First-principles data

HSE06 gives TiV₄MoO₉ in P1̄, no. 2 a heat of formation of -2.65 eV atom⁻¹.
r2SCAN+rVV10 predicts that KYZnTe₃ in Cmcm, no. 63 has a heat of formation of -1.27 eV atom⁻¹.
r2SCAN predicts that CaSnN2 in R-3m has a heat of formation of -0.60 eV atom⁻¹.
r2SCAN predicts that BaCaTh₁₀P₁₂ in P6₃/mmc, no. 194 has a heat of formation of -1.69 eV atom⁻¹.
r2SCAN gives BiO2 in P21/c a heat of formation of -1.08 eV atom⁻¹.
r2SCAN+rVV10 predicts that CsSc₆Zr₃Te₁₂ in P6̄2m, no. 189 has a heat of formation of -1.30 eV atom⁻¹.
SCAN predicts that Ca₂MgTiO₅ in Ima2, no. 46 has a heat of formation of -3.27 eV atom⁻¹.
r2SCAN+rVV10 gives CsInSbTe in P1̄, no. 2 a heat of formation of -0.68 eV atom⁻¹.
r2SCAN+rVV10 gives LiCuSiS₃ in Cc, no. 9 a heat of formation of -0.87 eV atom⁻¹.
r2SCAN predicts that Ca3TeO6 in R3 has a heat of formation of -2.61 eV atom⁻¹.
r2SCAN predicts that Th₈Zn₅Ga₃Si₁₀ in P3m1, no. 156 has a heat of formation of -0.59 eV atom⁻¹.
r2SCAN+rVV10 gives V13S27 in P21 a heat of formation of -1.00 eV atom⁻¹.